DFT results

[SevenNet-l3i5 (machine-learned potential)] Ti2Pd2GeSi (R3m): second-order elastic constant C44 = 35.11 GPa, Hill-averaged Poisson ratio = 0.373, longitudinal wave velocity of the polycrystalline aggregate = 5.375 km s⁻¹, transverse sound velocity v_t of the polycrystalline aggregate = 2.417 km s⁻¹, elastic-constant Debye temperature T_D = 313.6 K
[MACE-MPA-0 (machine-learned potential)] RbBaP (P63/mmc): second-order elastic constant C44 = 21.86 GPa, Hill-averaged Poisson ratio = 0.266, longitudinal wave velocity of the polycrystalline aggregate = 3.532 km s⁻¹, transverse sound velocity v_t of the polycrystalline aggregate = 1.993 km s⁻¹, elastic-constant Debye temperature T_D = 205.7 K